compound; space group; system; method; remark; surface energy [J/m²]; experiment
CoFe; R3̄m; (112̄0) face, 3.8 Å film; GGA-PBE; -; 2.31; -
tetragonal SrHfO3; I4/mcm; (100) surface, 11.6 Å film; PET-OMAD-S (machine-learned potential); -; 1.25; -
Fe2CoPd; P4/mmm; (110) surface, 7.6 Å film; GGA-PBE; doubtful: it includes the strain energy of another functional's geometry; 1.98; -
IrCo2; C2/c; (001) surface, 10.4 Å film; GGA-PBEsol; doubtful: it includes the strain energy of another functional's geometry; 2.59; -
Pb₃Sn₂S₅; C2/m; (010) face, 8.4 Å film; PET-OMat-S (machine-learned potential); -; 0.18; -
PdInSn; P3m1; (112̄0) face, 8.6 Å film; revPBE; doubtful: it includes the strain energy of another functional's geometry; 0.52; -
ZrO₂; Pca2₁; (100) face, 5.3 Å film; rigid-ion Morse (force field); -; 2.15; ZrO2 (monoclinic, P21/c): mean surface energy = 1.9 J/m² (surface enthalpy, derived from experimental data)
TaMoN; P4/nmm; (100) face, 4.6 Å film; PET-MAD-S 1.6 (machine-learned potential); -; 3.42; -
C54 TiSi₂; Fddd; (010) face, 10.2 Å film; GGA-PBEsol; -; 2.19; -
γ-TaNO; -; (100) face, 12.4 Å film; PET-OMat-S (machine-learned potential); -; 1.02; -
TiAlO₃; R3c; (112̄0) face, 7.4 Å film; LDA; -; 1.80; -
RbMnTe₂; I4̄m2; (100) face, 8.6 Å film; GGA-PBEsol; -; 0.25; -
HfTi₂N₂O; I4mm; (110) face, 6.5 Å film; GGA-PBEsol; -; 1.42; -
ordered CsGaBr₁.₅Cl₁.₅; Fmm2; (110) face, 15.0 Å film; GGA-PBEsol; -; 0.15; -
ordered RuGe₀.₅Si₀.₅; P2₁; (001) face, 9.7 Å film; LDA; doubtful: it includes the strain energy of another functional's geometry; 2.60; -
Fe₂CoNi; Imm2; (100) face, 3.7 Å film; MEAM (force field); -; 2.23; -
TlBiSeTe; R3m; (112̄0) face, 6.5 Å film; PET-OMat-S (machine-learned potential); -; 0.37; -
GeNiSi; F4̄3m; (110) face, 9.8 Å film; GGA-PBE; -; 0.92; -
Cu; Fm-3m; (111) surface, 8.4 Å film; RPBE; doubtful: it includes the strain energy of another functional's geometry; 1.08; Cu (Fm-3m): mean surface energy = 1.72 J/m² (polycrystal)
Li₃Ag; Fm3̄m; (110) face, 11.3 Å film; r²SCAN; doubtful: it includes the strain energy of another functional's geometry; 0.63; -
ordered GaP₀.₄As₀.₆; R3m; (112̄0) face, 3.9 Å film; GGA-PBEsol; -; 0.59; -
NiAl; R3̄m; (112̄0) face, 5.5 Å film; r²SCAN; -; 1.86; -
Nb5CN4; I4/m; (110) surface, 4.9 Å film; SevenNet-0 (machine-learned potential); -; 1.35; -
CoWP; Pnma; (001) face, 13.4 Å film; r²SCAN; doubtful: it includes the strain energy of another functional's geometry; 2.56; -